First-principles data

Within r2SCAN meta-GGA, Hf3Mo3AlAs2 (P-62m) is found to have a mass density of 10.84 g/cm3, a cohesive energy of 5.62 eV per atom and a N(EF) of 0.647 per eV per atom.

Within DFT (PBEsol), LaIrS6 (R-3) is found to have a mass density of 5.73 g/cm3.

Within r2SCAN meta-GGA, monoclinic P2RhRu (P2_1/m) is found to have a mass density of 8.03 g/cm3, a formation energy ΔEcp relative to the most competing phases of 32 meV atom⁻¹, a cohesive energy of 5.33 eV per atom and a N(EF) of 0.18 per eV per atom.

KSrSF (P4/mmm) was studied in optB86b-vdW, where its mass density equals 2.99 g/cm3 and its formation energy ΔEcp relative to the most competing phases equals 151 meV atom⁻¹.

KMg2BiTe (I4mm) was studied in r2SCAN+rVV10, where its mass density equals 4.30 g/cm3 and its cohesive energy equals 2.71 eV per atom.

Within r2SCAN meta-GGA, HfHgBi (P4/nmm) is found to have a mass density of 12.91 g/cm3, a formation energy ΔEcp relative to the most competing phases of 37 meV atom⁻¹, a cohesive energy of 3.17 eV per atom and a N(EF) of 0.39 per eV per atom.

tetragonal BrN3Rb2 (I4/mmm) was studied in r2SCAN meta-GGA, where its mass density equals 3.29 g/cm3, its formation energy ΔEcp relative to the most competing phases equals 11 meV atom⁻¹ and its cohesive energy equals 3.64 eV per atom.

monoclinic O3TlV (Cm) was studied in r2SCAN+rVV10, where its mass density equals 7.01 g/cm3, its formation energy ΔEcp relative to the most competing phases equals 74 meV atom⁻¹ and its cohesive energy equals 5.21 eV per atom. Experimentally, O3TlV (Pbcm) has a density of 6.09 g/cm³ (290 K).

Ca3NiPd (C2/m) was studied in r2SCAN meta-GGA, where its mass density equals 3.72 g/cm3, its formation energy ΔEcp relative to the most competing phases equals 42 meV atom⁻¹, its cohesive energy equals 3.33 eV per atom and its N(EF) equals 0.45 per eV per atom.

V2Si (I4/mmm) was studied in DFT (PBE), where its mass density equals 5.50 g/cm3, its formation energy ΔEcp relative to the most competing phases equals 114 meV atom⁻¹, its cohesive energy equals 5.54 eV per atom and its N(EF) equals 0.58 per eV per atom. As measured, V2Si (phase not stated) has a density of 5.48 g/cm³ (288 to 298 K).

Within r2SCAN meta-GGA, rhombohedral InMg3 (R-3m) is found to have a mass density of 3.51 g/cm3, a formation energy ΔEcp relative to the most competing phases of -9 meV atom⁻¹, a cohesive energy of 2.00 eV per atom and a N(EF) of 0.40 per eV per atom.

brannerite-type CdO6V2 (C2/m) was studied in r2SCAN meta-GGA, where its mass density equals 4.80 g/cm3, its formation energy ΔEcp relative to the most competing phases equals -12 meV atom⁻¹ and its cohesive energy equals 5.35 eV per atom. As measured, it has a density of 4280 kg/m³.

Within r2SCAN+rVV10, tetragonal In5PdPr (P4/mmm) is found to have a mass density of 8.16 g/cm3, a formation energy ΔEcp relative to the most competing phases of 0 meV atom⁻¹ and a N(EF) of 0.38 per eV per atom.

Within r2SCAN meta-GGA, orthorhombic Au5Ca2Sr (Amm2) is found to have a mass density of 10.07 g/cm3, a cohesive energy of 3.67 eV per atom and a N(EF) of 0.29 per eV per atom.

Within optB86b-vdW, trigonal BeHCO (P3m1) is found to have a mass density of 2.48 g/cm3 and a formation energy ΔEcp relative to the most competing phases of 440 meV atom⁻¹.

Within r2SCAN+rVV10, rock-salt CdSe is found to have a mass density of 7.03 g/cm3, a formation energy ΔEcp relative to the most competing phases of 59 meV atom⁻¹ and a cohesive energy of 2.68 eV per atom. In the lab, CdSe (P63mc) shows a density of 5.74 g/cm³ (300 K) and a cohesive energy of 484 kJ/mol (heats of formation).

Within r2SCAN+rVV10, tetragonal Cs2O7Ti3 (P-42_1m) is found to have a mass density of 3.73 g/cm3, a formation energy ΔEcp relative to the most competing phases of 72 meV atom⁻¹ and a cohesive energy of 6.03 eV per atom.

Within DFT (PBE), cubic GaNiSi (F-43m) is found to have a mass density of 6.05 g/cm3, a formation energy ΔEcp relative to the most competing phases of 18 meV atom⁻¹, a cohesive energy of 4.32 eV per atom and a N(EF) of 0.32 per eV per atom.

Hf2Nb5Pt (P4/mmm) was studied in r2SCAN meta-GGA, where its mass density equals 11.46 g/cm3, its formation energy ΔEcp relative to the most competing phases equals 6 meV atom⁻¹, its cohesive energy equals 6.63 eV per atom and its N(EF) equals 1.03 per eV per atom.

orthorhombic B3BeKN4 (Pmc2_1) was studied in r2SCAN meta-GGA, where its mass density equals 1.86 g/cm3, its formation energy ΔEcp relative to the most competing phases equals -11 meV atom⁻¹ and its cohesive energy equals 5.96 eV per atom.

Sn3Se2S4 (P-3m1) was studied in r2SCAN+rVV10, where its mass density equals 4.91 g/cm3 and its cohesive energy equals 3.61 eV per atom.

Within r2SCAN meta-GGA, Sc3ReC4 (Immm) (no spin) is found to have a mass density of 6.59 g/cm3, a cohesive energy of 6.79 eV per atom and a N(EF) of 0.17 per eV per atom.

Ca3BN4 (Cmmm) was studied in DFT (PBEsol), where its mass density equals 2.79 g/cm3 and its N(EF) equals 0.10 per eV per atom.

Within r2SCAN+rVV10, triclinic Cl4F4Si3 (P1) is found to have a mass density of 2.05 g/cm3, a formation energy ΔEcp relative to the most competing phases of 56 meV atom⁻¹ and a cohesive energy of 4.28 eV per atom.